Simulation summary

bare (110) face of molybdenum, reaction [C6H5N]H* + MoCl5 → [C6H5N]MoCl4* + HCl at a full inhibitor layer of aniline (bound by aniline → C6H6N* + ½ H2; 2.6 per nm²), lateral cell area 1.54 nm², under 10 Pa of gas | transition-state theory on rev-vdW-DF2//r2SCAN+rVV10 (remark: not checked against measurements; each molecule is taken to wait as the bound ion; with estimated vibrations) | log10 of the reverse rate constant in s⁻¹ at 400 °C 7.1 | Arrhenius activation energy for desorption of the gaseous product at 400 °C 0.42 eV | decadic logarithm of the rate constant for release of the gaseous product from the surface in s⁻¹ at 400 °C 12.3 | log10 of the reactive sticking coefficient at 400 °C -3.4
a-HfO₂ slab with 6.7 surface OH per nm², reaction O-H* + Hf(MeCp)2Me2 → O-Hf(MeCp)2Me* + CH4 (Hf(MeCp)2Me2 = dimethylbis(methylcyclopentadienyl)hafnium) at a full inhibitor layer of (dimethylamino)trimethylsilane (bound by SiMe3(NMe2) + H* → SiC3H9* + C2H7N; 2.5 per nm²), less one molecule per cell,, lateral cell area 1.19 nm², under 10 Pa of gas | transition-state theory on rev-vdW-DF2//r2SCAN+rVV10 (remark: not checked against measurements; one patch of a glass that a learned potential made; other bonds change too; with estimated vibrations) | log10 of the reverse rate constant in s⁻¹ at 250 °C -16.5 | Arrhenius activation energy for desorption of the gaseous product at 250 °C 0.04 eV | decadic logarithm of the rate constant for release of the gaseous product from the surface in s⁻¹ at 250 °C 12.5
bare TiN(100) slab, reaction [C5H7O2]* + TiCl4 → Cl* + [C5H7O2]TiCl3* at a full inhibitor layer of acetylacetone (enol) (bound by Hacac → C5H7O2* + ½ H2; 3.4 per nm²), lateral cell area 1.78 nm², under 10 Pa of gas | transition-state theory on rev-vdW-DF2//r2SCAN+rVV10 (remark: not checked against measurements; from a constrained structure, not a true saddle; in the adsorbed product the ligand only bridges to the surface; other bonds change too; the top may be a constrained point on the way into the layer; with estimated vibrations) | log10 of the reverse rate constant in s⁻¹ at 250 °C 0.2
bare Cu(111), reaction HfCp(NMe2)3 → C11H22HfN3* + H* (by C-H scission; HfCp(NMe2)3 = (cyclopentadienyl)tris(dimethylamido)hafnium) at a full inhibitor layer of pivalic acid (bound by tBuCOOH → C5H9O2* + ½ H2; 3.4 per nm²), 1.48 nm² cell, gas at 10 Pa | transition-state theory on optB88-vdW//r2SCAN+rVV10 (remark: not checked against measurements; a product has no bond to the surface, and might desorb; an unconfirmed saddle; the inhibitors move aside, over an unknown barrier; with estimated vibrations) | log10 of the reverse rate constant in s⁻¹ at 250 °C 6.9
bare (0001) face of ruthenium, reaction Hf(NO3)4 → HfN4O12* (with its ring open) at a full inhibitor layer of aniline (bound by aniline → C6H6N* + ½ H2; 1.9 per nm²), less one molecule per cell,, lateral cell area 1.57 nm², under 10 Pa of gas | transition-state theory on rev-vdW-DF2//r2SCAN+rVV10 (remark: not checked against measurements; from a constrained structure, not a true saddle; other bonds change too; with estimated vibrations) | log10 of the reverse rate constant in s⁻¹ at 250 °C -20.0
a-Al₂O₃ slab with 7.2 surface OH per nm², reaction O-H* + Si(nPr)Cl3 → O-Si(nPr)Cl2* + HCl (Si(nPr)Cl3 = trichloro(propyl)silane), lateral cell area 1.11 nm², under 10 Pa of gas | transition-state theory on ωB97M-V//r2SCAN+rVV10 (remark: r2SCAN+rVV10 missed its lab check on sticking probabilities; one patch of a glass that a learned potential made; other bonds change too; the slab has a lower form) | log10 of the reverse rate constant in s⁻¹ at 250 °C 4.6 | log10 of the reactive sticking coefficient at 250 °C -0.1
bare (110) face of tungsten, reaction HfCp(NMe2)3 → C11H22HfN3* + H* (by C-H scission; HfCp(NMe2)3 = (cyclopentadienyl)tris(dimethylamido)hafnium) at a full inhibitor layer of acetic acid (bound by AcOH → C2H3O2* + ½ H2; 7.4 per nm²), less one molecule per cell,, lateral cell area 1.48 nm², under 10 Pa of gas | transition-state theory on r2SCAN+rVV10 (remark: not checked against measurements; a product has no bond to the surface, and might desorb; with estimated vibrations) | log10 of the reverse rate constant in s⁻¹ at 250 °C -1.1
a-SiO₂ slab with 4.1 surface OH per nm², reaction [C4H9O3P]H* + Hf(OtBu)4 → [C4H9O3P]Hf(OtBu)3* + tBuOH (Hf(OtBu)4 = tetrakis(tert-butoxo)hafnium) at a full inhibitor layer of butylphosphonic acid (bound by BuPO3H2 + OH* → PC4H10O3* + H2O; 3.4 per nm²), lateral cell area 1.45 nm², under 10 Pa of gas | transition-state theory on rev-vdW-DF2//r2SCAN+rVV10 (remark: not checked against measurements; a chelated product may be lower; from a constrained structure, not a true saddle; one patch of a glass that a learned potential made; the slab has a lower form; the top may be a constrained point on the way into the layer; with estimated vibrations) | log10 of the reverse rate constant in s⁻¹ at 250 °C 12.5